According to r²SCAN, monoclinic AlCdLiTe3 [Cm, No. 8] (carriers: holes, per-atom: 0.05) has a SC transition temperature (r2SCAN, hole-doped, 0.05 h⁺/atom) of 0.0 K, a Tc (anisotropic, r2SCAN, 0.05 holes/atom) of 0.0 K, an EPC constant λ at a p-type doping level of 0.05 holes/atom (r2SCAN) of 0.33 and an ω_log (r2SCAN, 0.05 holes/atom) of 5.5 meV.
At the r²SCAN level, tetragonal copper magnesium tin selenide (Cu2MgSnSe4) [I-42m, No. 121] (carriers: holes, per-atom: 0.05) shows a SC transition temperature (r2SCAN, hole-doped, 0.05 h⁺/atom) of 0.0 K, a Tc (anisotropic, r2SCAN, 0.05 holes/atom) of 0.0 K, an EPC constant λ at a p-type doping level of 0.05 holes/atom (r2SCAN) of 0.109 and an ω_log (r2SCAN, 0.05 holes/atom) of 9.7 meV.
According to r²SCAN, hexagonal ZnKSb [P6_3/mmc, No. 194] (carriers: holes, per-atom: 0.05) has a SC transition temperature (r2SCAN, hole-doped, 0.05 h⁺/atom) of 0.0 K, a Tc (anisotropic, r2SCAN, 0.05 holes/atom) of 0.0 K, an EPC constant λ at a p-type doping level of 0.05 holes/atom (r2SCAN) of 0.21 and an ω_log (r2SCAN, 0.05 holes/atom) of 14.2 meV.
At the r²SCAN level, triclinic SnCdGeSbP [P1, No. 1] (carriers: holes, per-atom: 0.05) shows a SC transition temperature (r2SCAN, hole-doped, 0.05 h⁺/atom) of 0.0 K, a Tc (anisotropic, r2SCAN, 0.05 holes/atom) of 0.0 K, an EPC constant λ at a p-type doping level of 0.05 holes/atom (r2SCAN) of 0.31 and an ω_log (r2SCAN, 0.05 holes/atom) of 9.8 meV.
According to r²SCAN, rhombohedral InScTe3 [R3m, No. 160] (carriers: holes, per-atom: 0.05) has a SC transition temperature (r2SCAN, hole-doped, 0.05 h⁺/atom) of 0.0 K, a Tc (anisotropic, r2SCAN, 0.05 holes/atom) of 0.0 K, an EPC constant λ at a p-type doping level of 0.05 holes/atom (r2SCAN) of 0.195 and an ω_log (r2SCAN, 0.05 holes/atom) of 7.2 meV.
According to r²SCAN, LaAsP [P21/c] (carriers: holes, per-atom: 0.05) has a SC transition temperature (r2SCAN, hole-doped, 0.05 h⁺/atom) of 4.1 K, a Tc (anisotropic, r2SCAN, 0.05 holes/atom) of 4.2 K, an EPC constant λ at a p-type doping level of 0.05 holes/atom (r2SCAN) of 0.60 and an ω_log (r2SCAN, 0.05 holes/atom) of 16.8 meV.
According to r²SCAN, zinc-blende cadmium(II) telluride (carriers: holes, per-atom: 0.05) has a SC transition temperature (r2SCAN, hole-doped, 0.05 h⁺/atom) of 0.0 K, a Tc (anisotropic, r2SCAN, 0.05 holes/atom) of 0.0 K, an EPC constant λ at a p-type doping level of 0.05 holes/atom (r2SCAN) of 0.159 and an ω_log (r2SCAN, 0.05 holes/atom) of 5.9 meV.
At the r²SCAN level, monoclinic CdSiAsP [Cc, No. 9] (carriers: holes, per-atom: 0.05) shows a SC transition temperature (r2SCAN, hole-doped, 0.05 h⁺/atom) of 0.4 K, a Tc (anisotropic, r2SCAN, 0.05 holes/atom) of 0.5 K, an EPC constant λ at a p-type doping level of 0.05 holes/atom (r2SCAN) of 0.365 and an ω_log (r2SCAN, 0.05 holes/atom) of 17.8 meV.
At the r²SCAN level, tetragonal BeCd3Se4 [I-42m, No. 121] (carriers: holes, per-atom: 0.05) shows a SC transition temperature (r2SCAN, hole-doped, 0.05 h⁺/atom) of 0.0 K, a Tc (anisotropic, r2SCAN, 0.05 holes/atom) of 0.0 K, an EPC constant λ at a p-type doping level of 0.05 holes/atom (r2SCAN) of 0.224 and an ω_log (r2SCAN, 0.05 holes/atom) of 12.1 meV.